{"formula": "amorphous form of InGaZnO4", "case": "O atom (bonded to 3 In and 1 Zn; 2.49 Å from the defect) at an O vacancy (charge +2; the missing O was bonded to 3 In and 1 Zn; nearest metals In at 2.2 Å, Zn at 2.3 Å, In at 2.4 Å, In at 2.6 Å and Ga at 3.1 Å)", "xc": "r²SCAN", "remark": "not checked against measurements; a learned potential made the glass; without the cell's charged background, about 0.2 eV higher per unit of positive charge; with the core hole its sign may differ", "initial-state O 1s binding-energy shift (relative to its element's mean in the defect-free film) [eV]": 0.62, "initial-state O 1s binding-energy shift (relative to the same atom without the defect) [eV]": 0.50}